{"formula": "layer of (001)-oriented m-HfO2 with an amorphous SiO2 underlayer", "case": "O atom (bonded to 3 Hf at 2.06 to 2.16 Å; 3.5 Å from the defect's centre; 3.1 Å into the monoclinic HfO2 from the interface) at an O vacancy with added 2 H (charge +2; 0.9 Å into the monoclinic HfO2 from the interface) in a stack", "xc": "PBEsol ΔSCF on HSE06 geometries", "remark": "atoms' shifts narrowly missed their lab check; one small model of the interface", "ΔEB(O 1s) relative to the same atom in the defect-free system [eV]": 0.51, "O 1s ΔBE, initial-state part (with defect minus without, same atom) [eV]": 0.58, "final-state contribution to the O 1s core-level shift relative to the same atom without the defect [eV]": -0.07}
{"formula": "clean NiO(100)", "case": "reaction Ni(hfac)2* + 2 H* (on O) → Ni vacancy holding 2 H + Ni(hfac)2(g) at a top Ni atom (originally bonded to 5 O), simulation cell with a 1.38 nm² cross-section parallel to the surface", "xc": "rev-vdW-DF2//r²SCAN+rVV10", "remark": "not checked against measurements; a structure isn't fully relaxed; another spin state is close in energy; crowded by its periodic images", "energy required for desorption of the etch product [eV]": 1.85}
{"formula": "reaction HI* + O* → OH* + I* on Si-terminated hexagonal MoSi2(10-11)", "xc": "optB88-vdW//rev-vdW-DF2", "remark": "not checked against measurements; the surface itself rearranges", "energy of reaction with all species adsorbed separately [eV]": -1.33}
{"formula": "(-201) twin boundary of monoclinic HfO2", "xc": "HSE06", "remark": "not checked against measurements", "GB energy [J/m²]": 1.493}
{"formula": "(101) face of alpha-cristobalite SiO2 carrying 4.9 hydroxyls per square nanometre as single silanols", "case": "surface O atom (bonded to H and Si, and to Hf of the adsorbate; donating an H bond to O; level with the adsorbate-free surface's top heavy atom) beside intact adsorbed HfI4, θ = 0.61 nm⁻²", "xc": "r²SCAN+rVV10", "d_O-H [Å]": 0.98, "d_O-Si [Å]": 1.68, "r(O_surf–Hf_ads) [Å]": 2.28, "H···O hydrogen-bond length (as donor) [Å]": 2.10}
{"formula": "(0001) face of ruthenium with one nitrogen atom incorporated substitutionally in its first atomic layer", "case": "N moves off-site on relaxation", "xc": "rev-vdW-DF2", "remark": "this method missed its lab check on pure metals; metastable, as the impurity lies lower away from the site", "substitution energy of N for Ru (N referenced to gas-phase NH3 minus 3/2 H2, Ru to solid Ru) [eV]": 1.70, "segregation energy relative to the equivalent site 4.2 Å below the surface (negative if this site is favored) [eV]": -2.40}
{"formula": "Sn on O's site in free-standing monolayer SnO", "xc": "r²SCAN+rVV10", "remark": "a further charge may be stable", "ground-state charge for electron chemical potential at midgap [e]": 0.00}
{"formula": "Si(100)-(2×1), with one OH and one H on each dimer, and every OH on the same side of the row", "case": "band of the rock of CH3 bonded to Si (the highest in wavenumber of 3 such; 3 modes per cell) at the reacting site after the step O-H* + SiMe3(NMe2) → O-SiMe3* + HNMe2, 1.2 nm² cell", "xc": "r²SCAN+rVV10", "remark": "the product may have lower forms", "portion of the band attributable to the stated motion [%]": 77}
{"formula": "β-Si3N4(0001) with 6.0 NH2 and 6.0 NH per nm²", "case": "reaction N-H* + WF6 → N-WF5* + HF (first ligand exchange), 1.50 nm² cell", "xc": "transition-state theory on rev-vdW-DF2//r²SCAN+rVV10", "remark": "r2SCAN+rVV10 missed its lab check on barriers; other bonds change too", "log₁₀ of the rate of crossing the barrier from the gas, per free site, in s⁻¹, at p = 1 Torr and T = 100 °C": -1.1, "log₁₀ of the rate of crossing the barrier from the gas, per free site, in s⁻¹, at p = 1 Torr and T = 200 °C": -0.8, "log₁₀ of the rate of crossing the barrier from the gas, per free site, in s⁻¹, at p = 1 Torr and T = 300 °C": -0.5, "log₁₀ of the rate of crossing the barrier from the gas, per free site, in s⁻¹, at p = 1 Torr and T = 400 °C": -0.3, "base-10 logarithm of the rate constant (s⁻¹) at 100 °C, with the adsorbed state as the initial state": 1.8, "base-10 logarithm of the rate constant (s⁻¹) at 200 °C, with the adsorbed state as the initial state": 4.2}
{"formula": "elementary step MoO(CH3)Cl* + * → MoO(CH3)* + Cl* on Mo(110)", "xc": "rev-vdW-DF2", "remark": "this method missed its lab check", "activation energy (Ea) relative to the adsorbed reactant state [eV]": 0.19}
{"formula": "surface decomposition of CH3C(O)CHCC* to CH2C(O)CHCC* + H* on the Si termination of CoSi2(111)", "xc": "harmonic transition-state theory on r²SCAN+rVV10//rev-vdW-DF2", "remark": "the same calculation in rev-vdW-DF2 missed its lab check on barriers", "log₁₀(k_−1/s⁻¹), reverse step, per site with θ = 1 for each reacting adsorbate, T = 300 °C": 5.4}
{"formula": "ZrN", "sg": "Fm-3m", "case": "vacancy-mediated migration of Co, N-substitutional, in a pair with V_N, rich limits at Δμi = 0 or zero vacancy formation energy, whichever is reached first, without other compounds", "xc": "optB86b-vdW on r²SCAN geometries", "remark": "the same calculation in r2SCAN missed its lab check; diffusion in real samples may be far faster", "Zr-rich activation energy for diffusion via equilibrium vacancies [eV]": 2.93, "N-rich activation energy for diffusion via equilibrium vacancies [eV]": 5.75}
{"formula": "α-Ga2O3", "sg": "R-3c", "case": "C-for-Ga substitution, off-centre C configuration, q = +1, n_def = 1 × 10^20 cm^-3, phonon–electron scattering omitted, directional avg.", "xc": "r²SCAN + T-matrix and Boltzmann transport", "remark": "this method missed its lab check on dopants that give free carriers; the defect's scattering is probably a little low", "lattice thermal conductivity at 300 K with defect scattering from force-constant changes only [W/m-K]": 12.9}
{"formula": "gaseous Zn(nBu)", "case": "name: butylzinc", "xc": "ωB97X-D3(BJ)", "centre-to-ligand Zn–C distance [Å]": 2.048}
{"formula": "the reaction SiClCH3* → CH3* + SiCl* on Si-terminated TiSi(210) (axes b < c < a)", "xc": "optB88-vdW//rev-vdW-DF2", "remark": "not checked against measurements", "energy of reaction with all species adsorbed separately [eV]": 0.72}
{"formula": "gas-phase reaction AlF2I → AlFI + F", "xc": "PBE0-D3(BJ)", "remark": "not checked against measurements", "reaction enthalpy at 298 K [kJ mol⁻¹]": 607.7, "ΔS_rxn (298 K, 1 bar) [J/(mol K)]": 143}